Simulation summary

With DFT (r2SCAN), we obtain for the (110) surface of Mg5Pd10Si16 (F-43m) (ending in 3 Si (out of 4 Si) over Mg) a vacuum work function of 4.43 eV. With r2SCAN+rVV10, we obtain for the C$_{22}$H$_{18}$CuLu$_2$N$_2$O$_{18}$ (01$\bar{1}$) surface (P$\bar{1}$) (terminated by H (out of CH) over 3 H (out of CH$_4$), C, CH (out of CH$_4$), C (out of CH) and H) a cleavage energy per unit area of 18.7 meV Å⁻² and a mean tensile surface stress (τ$_{11}$ + τ$_{22}$)/2 of 0.1 N/m. With hybrid DFT (HSE06), we obtain for the Zn$_4$Se$_3$S (110) surface (P$\bar{4}$3m) (terminated by Zn$_2$SeS over Zn$_2$Se$_2$, from the bulk band edges) a CBM depth below vacuum of 3.75 eV. With DFT (r2SCAN), we obtain for magnesium on the silicon site adjacent to a silicon-on-carbon antisite defect in 4H-SiC (remark: Mg_Si–Si_C(+4) may not be converged) a charge-state transition level (+4/+3) referenced to the VBM of 0.28 eV.